Calculated properties

- PtSbTe in P213: anisotropic Eliashberg theory in PBEsol superconducting transition temperature from anisotropic Eliashberg theory 1.5 K
- Be2HfN2 in P63/mmc, no. 194: r²SCAN total magnetic moment per atom 0.00 μB/atom
- PtSc2Tc in P4/mmm, no. 123: r²SCAN theoretical density 9.26 g/cm3, energy above the convex hull of competing phases 75 meV per atom, cohesion energy 5.77 eV per atom, total DOS at the Fermi energy 0.86 per eV per atom
- Ba2BiO6Ta in I4/m, no. 87: r²SCAN total magnetic moment per atom 0.00 μB/atom